Computed values

Ca6Y2NiGe (No. 38)
functional: DFT (r2SCAN)
mass per unit volume: 2.64 g/cm3
decomposition energy (negative if stable): 44 meV per atom
cohesive energy: 3.19 eV atom⁻¹
electronic DOS g(E_F): 0.52 per eV per atom

Na5As2H (Cmc21)
functional: r2SCAN with independent particles and r2SCAN's gap, at long wavelengths
IPA birefringence Δn(0) in the static limit: 0.120
static refractive index in the independent-particle approximation: 2.47

potassium cyanate (KOCN) (No. 46)
functional: DFT (r2SCAN)
clamped-ion dielectric permittivity ε(∞): 2.29
min ω_opt(Γ): 99 cm⁻¹
wavenumber of the highest vibrational mode at the Brillouin zone center with TO–LO splitting: 2256 cm⁻¹

Sc2Zr4O2Se9 (No. 12)
functional: r2SCAN+rVV10
mass per unit volume: 5.01 g/cm3
decomposition energy (negative if stable): 104 meV per atom
cohesive energy: 5.65 eV atom⁻¹

BaPt3P (P4mm)
functional: DFT (PBEsol)
magnetization M: 0.00 μB/atom

RuOsB2 (No. 44)
functional: DFT (r2SCAN)
magnetization M: 0.00 μB/atom

thallium hexafluorogermanate (Tl2GeF6) (No. 225)
functional: r2SCAN+rVV10
mass per unit volume: 6.66 g/cm3
decomposition energy (negative if stable): 14 meV per atom
cohesive energy: 4.04 eV atom⁻¹

K2NaAlH6 (No. 225)
functional: the Bethe-Salpeter equation (on r2SCAN's bands)
BSE binding energy of the lowest singlet exciton: 0.628 eV

RbBe2F5 (No. 5)
functional: DFT (r2SCAN)
calculated VBM–CBM gap: 8.22 eV

ThTeSe (No. 62)
functional: r2SCAN+rVV10
magnetization M: 0.00 μB/atom

Li2FeO3 (C2/m)
functional: r2SCAN+U
atomic volume: 8.3 Å^3/atom

Na7InS3 (No. 139)
functional: r2SCAN+rVV10
intermediate-to-maximum principal plasma frequency ratio: 1

AlBr2F (No. 71)
functional: r2SCAN+rVV10
atomic volume: 20.8 Å^3/atom

β-beryllium
functional: DFT (r2SCAN)
magnetization M: 0.00 μB/atom

Zr4GeP3 (No. 221)
functional: DFT (r2SCAN)
magnetization M: 0.00 μB/atom

KBr2F (No. 26)
functional: DFT (r2SCAN)
mass per unit volume: 3.20 g/cm3
decomposition energy (negative if stable): 33 meV per atom
cohesive energy: 2.54 eV atom⁻¹